First-principles data

formula & case & functional & remark & impurity-induced excess boundary resistance (resistance × area) [fΩ m²] & ASR (area-specific resistance) [fΩ m²] & average electron reflection coefficient [%] & Landauer conductance divided by cross-sectional area [×10¹⁵ S/m²] \\
\hline
Σ75 52.2° asymmetric (3 -4 0)/(2 -11 10) GB in fcc Cu with segregated N & minimum-energy arrangement found, solute density 8.34 atoms nm⁻² & LAK + Landauer transport & the same calculation in r2SCAN missed its lab check on pure metals' clean boundaries; the solute changed the boundary's structure; a lower structure may exist & 0.905 & 1.11 & 56.3 & 0.5091 \\
Mo guest atoms at the symmetric (11-22)[1-100] tilt boundary of hcp Ru & substitutional (Ru replaced), solute loading 4.23 atoms per nm² & PBEsol + Landauer transport & the same calculation in r2SCAN missed its lab check on pure metals' clean boundaries; may not be converged & 0.111 & 0.505 & 45.8 & 0.9064 \\
bcc Mo Σ9 (221)[1-10] symmetrical tilt grain boundary containing P & substitutional (Mo replaced), solute loading 3.36 atoms per nm² & LAK + Landauer transport & the same calculation in r2SCAN missed its lab check on pure metals' clean boundaries; may not be converged & 0.264 & 1.21 & 58.1 & 0.4813 \\
Al substituting for Ni at the Σ7 (321)[-111] symmetric tilt grain boundary in CsCl-type NiAl & 3.26 solute atoms per nm² & PBEsol + Landauer transport & the same calculation in r2SCAN missed its lab check on pure metals' clean boundaries; the solute changed the boundary's structure; may not be converged & -0.014 & 0.695 & 42.2 & 0.6068 \\
S substituting for Al at the Σ3 (111)[1-10] symmetric tilt grain boundary in CsCl-type RuAl & solute concentration per unit boundary area: 6.49 nm⁻² & r²SCAN + Landauer transport & this method missed its lab check on pure metals' clean boundaries; may not be converged & 0.36 & 1.86 & 72.1 & 0.3872 \\